compound & space group & system & theory & work function φ [eV] \\
\hline
ZrCoSn & P-62m & (10-10) surface, ending in Sn over Co & r²SCAN & 4.44 \\
SiSrZn(10$\bar{1}$1) surface & #194 & terminated by Zn over Si & r²SCAN & 3.66 \\
VZn$_3$(001) surface & #123 & terminated by 2 Zn over VZn & r²SCAN & 3.84 \\
NaCl-type DySb(110) surface & - & terminated by a half layer of DySb over DySb & r2SCAN+rVV10 & 4.21 \\
SmTe$_2$(111) surface & #129 & terminated by Sm over Te & r2SCAN+rVV10 & 4.47 \\
InIrY$_4$(100) surface & #216 & terminated by a half layer of In over Y & r²SCAN & 3.47 \\
trirutile CuO$_6$Ta$_2$(001) surface & - & terminated by a half layer of CuO$_2$ over TaO$_2$ & r²SCAN & 6.94 \\
C$_3$La$_2$Ni$_5$(110) surface & #127 & terminated by 2 Ni over La & r²SCAN & 3.87 \\